- hydroxylated α-cristobalite SiO2(101) (single silanols, 4.9 OH/nm²), loss peak (mostly the O-H stretch of weakly hydrogen-bonded OH bonded to Si; the higher in wavenumber of 2 such) in the infrared difference spectrum (after less before, reacting groups only, field normal to the surface, 20 cm-1 line width) of the step O-H* + Hf(MeCp)2Me(OMe) → O-Hf(MeCp)2(OMe)* + CH4, 1.6 nm² cell: r2SCAN+rVV10 (remark: such values missed their lab check in r2SCAN+rVV10; the product may have lower forms) harmonic wavenumber 3773 cm^-1
- otherwise H-covered Si(110), band of the Ge-B stretch of BH2 bonded to Ge (one mode per cell) at the reacting site after the step BH3(g) → BH2* + H* (at two bonded surface atoms (bare Ge and bare Ge)), 1.3 nm² cell: rev-vdW-DF2 (remark: the product may have lower forms) harmonic wavenumber 570 cm^-1
- amorphous Al2O3 with a surface OH density of 7.2 nm⁻², band of the Al-O stretch of OH bonded to Al (one mode per cell) at the reacting site before the step O-H* + SiMe3(NMe2) → O-SiMe3* + HNMe2, 1.1 nm² cell: rev-vdW-DF2 (remark: such values missed their lab check in r2SCAN+rVV10; one small patch, and a learned potential made the glass) harmonic wavenumber 795 cm^-1
- β-Si3N4(0001) functionalized with NH2 at 6.0/nm² and NH at 6.0/nm², band of the antisymmetric N-H stretch of NH2 bonded to Si (one mode per cell) at the reacting site after the step N-H* + Hf(NMe2)4 → N-Hf(NMe2)3* + HNMe2, 1.5 nm² cell: rev-vdW-DF2 (remark: such values missed their lab check in r2SCAN+rVV10; the product may have lower forms) harmonic wavenumber 3462 cm^-1
- wurtzite GaN (space group P63mc), B_{Ga}-Cd_{Ga} associate, charge -1, C1 symmetry, local vibrational mode: the 3rd highest of 7: RPBE at r2SCAN's lattice (remark: may lie within the host's longitudinal optical band) harmonic wavenumber 750 cm^-1
- clean Rh(111) surface, band of the umbrella of CH3 bonded to O (one mode per cell) at the reacting site before the step OMe* + H* → MeOH (earlier: MeOH dissociates at a bond to H), 1.0 nm² cell: PBEsol (remark: such values missed their lab check in r2SCAN+rVV10) harmonic wavenumber 1374 cm^-1
- clean Ir(111) surface, band of the symmetric Ir-Si stretch of SiH2 bonded to three Ir (mixed with the rock of SiH2 bonded to three Ir; bend of IrH bonded to 9 Ir and Si; one mode per cell) at the reacting site before the step SiH3* → SiH2* + H* (earlier: SiH4 dissociates at its bond to H), 1.0 nm² cell: r2SCAN+rVV10 (remark: such values missed their lab check in r2SCAN+rVV10; one H had left the Si atom beforehand, which the equation doesn't show) harmonic wavenumber 354 cm^-1
- α-quartz GeO2, Al_{Ge}-P_{Ge} associate, charge 0, C1 symmetry, local vibrational mode: the 2nd highest of 12, mainly a stretch of O-P: PBEsol at r2SCAN's lattice (remark: its lab check passed, but had no case like this) harmonic wavenumber 1035 cm^-1
- ordered Hf0.5Zr0.5O2 (space group Pc), La_{Hf}-H_{i} associate, polar orthorhombic phase, Hf and Zr in alternate (001) planes, charge -2, C1 symmetry, local vibrational mode: the 2nd highest of 3: HSE06 at r2SCAN's lattice harmonic wavenumber 1162 cm^-1
- AlN(10-10), with one NH2 on each top Al and one H on each top N, band of the bend of NH bonded to three Al (the highest in wavenumber of 3 such; one mode per cell) at the reacting site after the step N-H* + N-Hf(NH2)3* → (N)2Hf(NH2)2* + NH3 (earlier: HfCl4 binds at N-H and loses Cl as HCl, then NH3 replaces the grafted group's Cl with NH2, releasing HCl (three times)), 0.9 nm² cell: PBEsol (remark: the product may have lower forms) harmonic wavenumber 1071 cm^-1
- rhombohedral perovskite LaAlO3, Si_{Al}-V_{Al} associate, charge -2, C1 symmetry, local vibrational mode: the only one: PBEsol at r2SCAN's lattice (remark: its lab check passed, but had no case like this; may lie within the host's longitudinal optical band) harmonic wavenumber 773 cm^-1
- amorphous InGaZnO4 with a surface OH density of 6.9 nm⁻², band of the scissor of SiH2 bonded to N and O (one mode per cell) at the reacting site before the step O-SiH2(NHtBu)* + H2O → O-SiH2(OH)* + tBuNH2 (earlier: SiH2(NHtBu)2 binds at O-H and loses NHtBu as tBuNH2), 1.2 nm² cell: rev-vdW-DF2 (remark: such values missed their lab check in r2SCAN+rVV10; one small patch, and a learned potential made the glass) harmonic wavenumber 920 cm^-1
- fluorinated β-Ga2O3(010), with 2.9 terminal F and 8.7 bridging F per nm², band of the antisymmetric Ga-F stretch of F bonded to two Ga (4 modes per cell), 1.4 nm² cell: rev-vdW-DF2 (remark: such values missed their lab check in r2SCAN+rVV10) ω_harm (intensity-weighted mean) 519 cm^-1
- 3C-SiC, B_{Si}-C_{Si} associate, 3C polytype, charge +1, Cs symmetry, local vibrational mode: the highest of 6, mainly a stretch of C-C: r2SCAN (remark: the structure may be metastable in r2SCAN) harmonic wavenumber 1056 cm^-1, harmonic frequency with ¹³C substituted for ¹²C at the defect C atom 1035 cm^-1, harmonic frequency with one ¹²C atom 1.50 Å from the defect's C replaced by ¹³C 1040 cm^-1
- cubic Y2O3 (space group Ia-3), V_{O}-H_{i} associate, charge +1, C1 symmetry, local vibrational mode: the 2nd highest of 3: RPBE at r2SCAN's lattice (remark: the H fills the vacancy) harmonic wavenumber 858 cm^-1
- clean Ru(0001) surface, band of the antisymmetric Ru-N stretch of NH2 bonded to two Ru (one mode per cell) at the reacting site before the step NH2* → NH* + H* (earlier: NH2 is adsorbed alone), 1.0 nm² cell: r2SCAN+rVV10 (remark: such values missed their lab check in r2SCAN+rVV10) harmonic wavenumber 338 cm^-1, harmonic wavenumber with deuterium substituted for hydrogen 315 cm^-1